Computed values

| Compound | Symmetry | System | Theory | Remark | Surface formation energy [J/m^2] |
|---|---|---|---|---|---|
| (100) TiSi surface | Cmmm, No. 65 | 9.1 Å film | LDA | doubtful: it includes the strain energy of another functional's geometry | 2.00 |
| MgSnSTe | R3m | (11-20) surface, 14.2 Å film | r²SCAN | doubtful: it includes the strain energy of another functional's geometry | 0.22 |
| (11-20) Sn2CGe surface | R3m, No. 160 | 7.7 Å film | PET-MAD-S 1.6 (machine-learned potential) | - | 0.67 |
| matlockite-type SrFBr | P4/nmm | (100) surface, 10.4 Å film | rVV10 | doubtful: it includes the strain energy of another functional's geometry | 0.63 |
| (11-20) Ni2Ge surface | P6_3/mmc, No. 194 | 6.0 Å film | PET-OMAD-S (machine-learned potential) | - | 1.45 |
| (100) PtCu2 surface | C2/m, No. 12 | 4.0 Å film | GGA-PBE | - | 1.79 |
| (11-20) O3-NaTiO2 surface | R-3m, No. 166 | 6.0 Å film | GGA-PBE | - | 1.08 |
| (001) B1 InN surface | - | 7.0 Å film | r²SCAN | - | 0.99 |